Task: estimate the r2SCAN result for an In atom (bonded to 5 O; to 6 O without the defect; 2.45 Å from the defect) at an O vacancy holding one H (charge -1; as H on metal; the missing O was bonded to 1 In, 1 Ga and 2 Zn; nearest metals Zn at 1.8 Å, Zn at 1.9 Å, Ga at 2.1 Å, In at 2.4 Å and In at 3.4 Å) in a-In–Ga–Zn–O with cation ratio In:Ga:Zn = 2:3:1 (remark: not checked against measurements; a learned potential made the glass; metals trap two of the electrons, and in HSE06 such forms are almost never as stable as charge +1; without the cell's charged background, about 0.2 eV higher per unit of positive charge; with the core hole its sign may differ).
Answer: initial-state In 1s core-level shift (CLS) from the mean In binding energy in the defect-free film 0.18 eV and ΔEB(In 1s, initial state) with respect to the same site in the defect-free cell -0.29 eV

Task: estimate the r2SCAN result for an In atom (bonded to 5 O; 3.26 Å from the defect) at interstitial H (charge +1; as a hydroxyl; nearest metals Zn at 2.3 Å, Zn at 2.4 Å, Zn at 2.6 Å, In at 2.8 Å and Zn at 3.0 Å) in amorphous In-Ga-Zn oxide (In:Ga:Zn = 5:1:3) (remark: not checked against measurements; a learned potential made the glass; without the cell's charged background, about 0.2 eV higher per unit of positive charge; with the core hole its sign may differ).
Answer: initial-state In 1s core-level shift (CLS) from the mean In binding energy in the defect-free film -0.17 eV and ΔEB(In 1s, initial state) with respect to the same site in the defect-free cell 0.13 eV

Task: estimate the r2SCAN result for an In atom (bonded to 5 O; 3.51 Å from the defect) at an O vacancy holding one H (charge -1; as H on metal; the missing O was bonded to 2 In and 1 Ga; nearest metals In at 1.9 Å, In at 1.9 Å, Ga at 1.9 Å, In at 3.3 Å and Ga at 3.5 Å) in amorphous oxide of In and Ga in the atomic ratio 1:2 (remark: not checked against measurements; a learned potential made the glass; metals trap two of the electrons, and in HSE06 such forms are almost never as stable as charge +1; without the cell's charged background, about 0.2 eV higher per unit of positive charge; with the core hole its sign may differ).
Answer: initial-state In 1s core-level shift (CLS) from the mean In binding energy in the defect-free film 0.20 eV and ΔEB(In 1s, initial state) with respect to the same site in the defect-free cell 0.07 eV

Task: estimate the r2SCAN result for an In atom (bonded to 6 O; 2.72 Å from the defect) at interstitial H (charge +1; as a hydroxyl; nearest metals Zn at 2.4 Å, In at 2.5 Å, In at 2.6 Å, In at 2.7 Å and In at 3.0 Å) in a-In–Ga–Zn–O with cation ratio In:Ga:Zn = 5:1:6 (remark: not checked against measurements; a learned potential made the glass; the structure isn't a minimum in HSE06; without the cell's charged background, about 0.2 eV higher per unit of positive charge; with the core hole its sign may differ).
Answer: initial-state In 1s core-level shift (CLS) from the mean In binding energy in the defect-free film -0.21 eV and ΔEB(In 1s, initial state) with respect to the same site in the defect-free cell 0.20 eV